| compound | space group | system | functional | remark | result | measured |
|---|---|---|---|---|---|---|
| Sr$_{2}$OCl$_{2}$ | Cmmm, no. 65 | at 3 GPa | GGA-PBE | doubtful | hole effective mass m$_{h}$* harmonically averaged over directions 2.046 m_0 | - |
| Mo$_{3}$WS$_{8}$ | Pmm2, no. 25 | - | DFT-LDA | - | hole effective mass m$_{h}$* harmonically averaged over directions 0.735 m_0 | - |
| LaScO3 | P3m1 | at 1.5 GPa | r²SCAN | - | hole effective mass m$_{h}$* harmonically averaged over directions 2.020 m_0 | - |
| FeVP | F$\bar{4}$3m, no. 216 | - | GGA-PBEsol | doubtful: the gap is so narrow that the bands may be inverted | hole effective mass m$_{h}$* harmonically averaged over directions 0.997 m_0 | - |
| PbSnS$_{4}$ | I$\bar{4}$, no. 82 | - | GGA-PBEsol | - | hole effective mass m$_{h}$* harmonically averaged over directions 0.423 m_0 | - |
| GaAl$_{3}$Sb$_{2}$As$_{2}$ | Cmm2, no. 35 | +3.6% biaxial strain in the (001) plane, other dimensions held | GGA-PBE | - | hole effective mass m$_{h}$* harmonically averaged over directions 0.084 m_0 | - |
| 4H-SiC | - | -1.6% biaxial strain in the (11-20) plane | GGA-PBEsol | - | hole effective mass m$_{h}$* harmonically averaged over directions 0.587 m_0; energy difference ΔE with respect to the unstrained lattice 10.01 meV/atom; avg. in-plane stress (+ = tension) -9.077 GPa | unstrained SiC (4H, P63mc): hole mass = 1 m_e (300 K) |
| ZnNa$_{2}$O$_{2}$ | Ibam, no. 72 | - | r²SCAN | doubtful | hole effective mass m$_{h}$* harmonically averaged over directions 1.634 m_0 | - |
| NbAlO$_{4}$ | P$\bar{4}$m2, no. 115 | - | vdW-DF2 | doubtful | hole effective mass m$_{h}$* harmonically averaged over directions 1.135 m_0 | - |
| Zn$_{2}$SSe | P$\bar{4}$m2, no. 115 | -0.75% biaxial strain in the (110) plane | PBE+D3(BJ) | - | hole effective mass m$_{h}$* harmonically averaged over directions 0.330 m_0; energy difference ΔE with respect to the unstrained lattice 0.626 meV/atom; avg. in-plane stress (+ = tension) -0.620 GPa | - |
| HgBe$_{3}$O$_{4}$ | I$\bar{4}$2m, no. 121 | - | r2SCAN+rVV10 | doubtful | hole effective mass m$_{h}$* harmonically averaged over directions 1.852 m_0 | - |
| Si$_{2}$GeO$_{6}$ | C222, no. 21 | +1% biaxial strain in the (001) plane | GGA-PBEsol | doubtful | hole effective mass m$_{h}$* harmonically averaged over directions 2.634 m_0 | - |
| h-BN | P6$_{3}$/mmc, no. 194 | +3% biaxial strain in the (0001) plane | rev-vdW-DF2 | doubtful | hole effective mass m$_{h}$* harmonically averaged over directions 0.985 m_0 | - |
| ordered InAl0.5Ga0.5O3 | Cm | - | GGA-PBE | doubtful | hole effective mass m$_{h}$* harmonically averaged over directions 8.836 m_0 | - |
| In2TeSe | - | sheet | GLLB-SC | - | hole effective mass m$_{h}$* harmonically averaged over directions 0.252 m_0 | - |
| InScAl$_{2}$N$_{4}$ | P2/m, no. 10 | - | r²SCAN | doubtful | hole effective mass m$_{h}$* harmonically averaged over directions 0.576 m_0 | - |
| In$_{2}$SrBaO$_{5}$ | Cc, no. 9 | +1% uniaxial strain along [100] | PBEsol+D3 | doubtful | hole effective mass m$_{h}$* harmonically averaged over directions 0.778 m_0 | - |
| B-Ta$_{2}$O$_{5}$ | - | at 2 GPa | vdW-DF-cx | doubtful | hole effective mass m$_{h}$* harmonically averaged over directions 4.808 m_0 | - |
| AlInScN$_{3}$ | C2/m, no. 12 | - | GGA-PBE | doubtful | hole effective mass m$_{h}$* harmonically averaged over directions 0.540 m_0 | - |
| ScLiF$_{4}$ | R$\bar{3}$m, no. 166 | +4.5% shear strain between [0001] and [1-100] | vdW-DF2 | - | hole effective mass m$_{h}$* harmonically averaged over directions 2.422 m_0; energy difference ΔE with respect to the unstrained lattice 2.981 meV/atom; shear stress τ 1.845 GPa | - |
| β-BiI | C2/m | - | DFT-LDA | - | hole effective mass m$_{h}$* harmonically averaged over directions 0.338 m_0 | - |
| HfZnMgSe$_{4}$ | C2/m, no. 12 | - | GGA-PBE | - | hole effective mass m$_{h}$* harmonically averaged over directions 0.367 m_0 | - |
| Fe$_{3}$AlO$_{6}$ | R3, no. 146 | - | GGA-PBEsol | doubtful | hole effective mass m$_{h}$* harmonically averaged over directions 1.474 m_0 | - |
| GeSiO4 | Fmmm | at 8 GPa | r²SCAN | doubtful | hole effective mass m$_{h}$* harmonically averaged over directions 1.696 m_0 | - |